Simulation summary

Task: estimate the r²SCAN result for F-43m InSb containing 2.3×10²⁰ cm⁻³ of Be_In defects (1.56% of In sites) (periodically arranged neutral impurities, cell dimensions from r2SCAN+rVV10 for the undoped crystal, no spin-orbit interaction) (remark: the same calculation in HSE06 missed its lab check).
Answer: computed doped-minus-undoped band gap difference using the host-like band edges 0.015 eV

Task: estimate the r²SCAN result for Si-doped anatase TiO2 (I41/amd) with 6.25% of the Ti sites substituted (1.8×10²¹ cm⁻³) (periodic dopants in charge state q = 0, undoped lattice parameters from r2SCAN, w/o SOC) (remark: the same calculation in HSE06 missed its lab check; other states lie between the host-like edges).
Answer: computed doped-minus-undoped band gap difference using the host-like band edges 0.007 eV

Task: estimate the HSE06 on r²SCAN geometries result for BAs (space group F-43m) doped with C to 1.1×10²¹ cm⁻³ (3.12% substitution of B) (periodic dopants in charge state q = 0, undoped lattice parameters from r2SCAN, w/o SOC) (remark: this method missed its lab check).
Answer: computed doped-minus-undoped band gap difference using the host-like band edges -0.068 eV

Q: What does r²SCAN give for F-43m InAs containing 2.8×10²⁰ cm⁻³ of P_As defects (1.56% of As sites) (periodically arranged neutral impurities, cell dimensions from r2SCAN+rVV10 for the undoped crystal, no spin-orbit interaction) (remark: the same calculation in HSE06 missed its lab check)?
A: The computed doped-minus-undoped band gap difference using the host-like band edges is 0.005 eV.